formula, functional, remark, result
ScGe₂ (010) on top of TaBO₄ (110), r2SCAN+rVV10, this method failed a lab check: work of separation, work of separation 1.45 J/m²
"Ni₂In₃ (011̄1) on top of Au (100), coincidence cell 3", r2SCAN+rVV10, -, work of separation 2.22 J/m²; shortest distance across 2.54 Å; contact potential -0.882 eV